Calculated properties

According to B3LYP-D4/C-PCM with no outer waters, the aqueous [La(C6H4O2)2(H2O)5]⁻ ion (distorted capped square antiprismatic, singlet, ligand bound by 4 phenolic O; ligand, in any protonation state: catecholate) has a O-H bond length of the most positive H of 0.969 Å, a zero-point energy of 764.2 kJ/mol and a coordination number of La of 9.

According to DD-r²SCAN, N_O–Y_Zr in baddeleyite (ZrO2) (in its lowest form at each charge) (remark: not checked against measurements) has a relaxation volume (charge +1, Fermi level at the valence band top) of 9.7 Å³ and a relaxation volume (charge +1, Fermi level at the conduction band bottom) of 10.0 Å³.

At the r²SCAN+rVV10 level, Ta at the Rh(111)/bilayer graphene coincidence interface (most stable site, one solute atom per 0.81 nm², matched at 13:16 surface cells, rotated by 13.9°, graphene strained by -1.6% and -1.6%) (remark: an idealized interface, with no sites tried inside the graphene) shows a shortest Ta-Rh distance from the solute of 2.61 Å, a Bader charge of the Ta solute of 1.67 e, a Hirshfeld magnetic moment of the Ta solute of 0.00 μB and a Voronoi volume of the Ta solute of 13.5 Å³.

At the ωB97M-V/SMD//B3LYP-D4 level, HF-assisted H2O2 oxidation of the Si–H bond in Si(SiH3)F2-H in water (Si cluster model) (3 further explicit waters, etchant at 1 mol/L, its parts already together, multistep oxidation) (remark: this method missed its lab check) shows a Gibbs energy of the reactant complex relative to the separated reactants (25 °C) of 20.6 kJ/mol, a Gibbs energy of the intermediate relative to the separated reactants (adduct, 25 °C) of 37.5 kJ/mol, a Gibbs energy of the second transition state relative to the separated reactants (H-O forms, Si-H breaks, O-O breaks and H transfer, 25 °C) of 84.9 kJ/mol and a Gibbs energy of the product complex relative to the separated reactants (25 °C) of -454.7 kJ/mol.

At the HSE06 on r²SCAN geometries level, an In atom (bonded to 6 O and 1 H; to 6 O without the defect; 2.11 Å from the defect) at an O vacancy with one H 2.2 Å away (charge -1; as H on metal; the missing O was bonded to 2 Ga and 1 Zn; the metals nearest to the vacant site are Ga at 1.6 Å, Ga at 1.6 Å, Zn at 2.1 Å, Ga at 3.2 Å and Zn at 3.4 Å) in amorphous InGaZnO4 generated with a cooling rate of 3 K/ps (remark: such values missed their lab check, which had only other elements; a learned potential made the glass; metals trap two of the electrons, and in HSE06 such forms are almost never as stable as charge +1) shows a quadrupole coupling C_Q of ¹¹⁵In of 122 MHz.

According to LAK on r²SCAN geometries, an O atom (bonded to 3 In and 1 Zn; 2.92 Å from the defect) at an O vacancy holding one H (charge +1; as H on metal; the missing O was bonded to 2 In and 2 Zn; nearest metals Zn at 1.9 Å, In at 2.1 Å, In at 2.2 Å, Zn at 2.3 Å and Zn at 3.0 Å) in amorphous indium zinc oxide with an atomic In:Zn ratio of 1:1 (remark: such values missed their lab check; a learned potential made the glass) has a quadrupole coupling C_Q of ¹⁷O of -1.63 MHz.

According to optB86b-vdW on r²SCAN geometries, Sn_Hf in cubic HfN (hafnium nitride) [Fm-3m] (rich limits set by the pure elements or spontaneous vacancies, ignoring other compounds) (remark: not checked against measurements) has a solution energy (Hf-rich, Sn from bulk Sn) of 6.13 eV and a solution energy (N-rich, Sn from bulk Sn) of 4.47 eV.

According to r2SCAN meta-GGA, a near-interface S_C defect in SiO2/4H-SiC(11-20) (2.2 Å into the 4H-SiC from interface 1) (remark: one site in one model; the same calculation in HSE06 missed its lab check) has a transition level above valence band of 4H-SiC (+1/0) of 1.10 eV.

At the HSE06-D3(BJ) on r²SCAN+rVV10 geometries level, one H2 molecule on free-standing monolayer 1H-MoS2 with a vacancy of one Mo and three of its S neighbours (cut from the upper face) (remark: r2SCAN+rVV10 missed its lab check on the few such cases measured; the defect has reconstructed, with an atom moved to another site; one such state, which may not be the lowest) shows an energy relative to the free gas (chemisorbed) of 0.037 eV.

According to TASK, substitutional Ga on the Si site near the interface of Si3N4 on the polar faces of GaN (2.6 Å into the amorphous Si3N4 from interface 1, the Ga face, (0001), of GaN against Si3N4, at a site bonded to 4 N) (remark: one site in one model; shallow levels aren't counted; the defect moves or rebonds away from this site) has a stable charge with the Fermi level at the VBM of GaN of 0.00 e and a stable charge with the Fermi level at the CBM of GaN of -1 e.

According to rev-vdW-DF2, an ordered monolayer of the phosphonic acid C8H19O3P (R-PO(OH)2 → RPO3* + H2, R = octyl) on pristine Ir(111) (3.93 molecules per nm², 1 per cell) (remark: this kind of calculation missed its lab check) has a monolayer thickness (from the uncoated surface's top atom to the molecules', not counting H) of 10.2 Å.

According to r²SCAN+rVV10, a shorted capacitor of wurtzite Al0.67Sc0.33N (0001) between Ru(0001) electrodes (8 cation planes thick, ordered alloy with zigzag chains of the rarer cation, hcp Ru strained to fit the film, abrupt single-domain model, with 1/3 N removed for each outermost cation at its top interface, polarized away from the top interface, planes counted from the interface that the polarization points away from) (remark: not checked against measurements) has a mean cation Bader charge in cation plane 7 of 2.22 e and a mean cation Bader charge in cation plane 8 of 2.12 e.